{"formula": "Co(cyclo[CCHCHCHCH]) adsorbed on Al/Co-terminated CoAl(110)", "xc": "optB88-vdW//rev-vdW-DF2", "remark": "the same calculation in rev-vdW-DF2 missed its lab check", "formation energy (against Co(s), CH4(g) and H2(g)) [eV]": 5.99}
{"formula": "O_i defect in amorphous In-Ga-Zn oxide, cation ratio In:Ga:Zn = 5:1:3", "case": "mean across sites, E_F at CBM, reservoir ½O2", "xc": "HSE06 (relaxed in HSE06)", "remark": "a learned potential made the glass; not checked against measurements, and a related check on crystals missed", "formation energy (charge 0) [eV]": 0.87, "formation energy (charge -1) [eV]": 0.46, "formation energy (charge -2) [eV]": -0.60}